First-principles data

According to r²SCAN molecular dynamics, the recoil ejection of HfF from the surface of initially bare monoclinic HfO2(-111), then modified (O replaced by 2 F: 0.8 per nm²) (kick along the outward normal to the group HfF as a whole with ligands that it shared with its neighbours, which has 6 Hf-O and 2 F-Hf bonds to the surface and whose Hf lies 1.59 Å below the highest atom, 1.31 nm² cell at 0 K, one trajectory after a recoil of 22.75 eV) (remark: may be off, as the trajectory didn't conserve energy well) has a net potential-energy increase ΔE_p after 12.67 fs of 1.73 eV, a net potential-energy increase ΔE_p after 22.8 fs of 3.36 eV, a net potential-energy increase ΔE_p after 35.78 fs of 5.39 eV, a net potential-energy increase ΔE_p after 49.22 fs of 7.02 eV, a net potential-energy increase ΔE_p after 64.9 fs of 8.98 eV and a net potential-energy increase ΔE_p after 82.01 fs of 11.10 eV.
According to LAK on r²SCAN geometries, an O atom (bonded to 2 In and 2 Ga; 3.15 Å from the defect) at an O vacancy (charge +2; the missing O was bonded to 3 Ga; nearest metals Ga at 1.7 Å, Ga at 2.1 Å, Ga at 2.2 Å, Ga at 2.5 Å and Ga at 3.3 Å) in amorphous oxide of In and Ga in the atomic ratio 1:5 (remark: such values missed their lab check; a learned potential made the glass) has a ¹⁷O QCC (C_Q) of 1.78 MHz.
At the HSEsol level, La on Hf's site next to P on Si's site in HfSiO4 in I41/amd (in its lowest form at each charge) (remark: not checked against measurements) shows an algebraically smallest eigenvalue of P_ij, the elastic dipole tensor, in the -2 charge state with E_F at the valence-band edge (positive if the crystal expands) of 29.2 eV, an intermediate principal double-force moment of the defect (elastic dipole, positive = expansive), charge -2, Fermi level at the top of the valence band of 33.1 eV and a P_1 in the -2 charge state for E_F = E_v (elastic dipole principal values ordered P_1 ≥ P_2 ≥ P_3, positive for dilatation of the crystal) of 41.2 eV.
According to r²SCAN+rVV10 with HSE06 band edges, a palladium interstitial defect (Pd(i)) in alpha-bismuth telluride (best-case growth conditions for incorporation, μ_Pd = -0.54 eV with the elemental standard state as zero) (remark: a lower state may be missing; not checked against measurements) has an E_f(q = 0, E_F = E_VBM) of 0.81 eV and a defect formation enthalpy with the Fermi energy at midgap of 0.81 eV.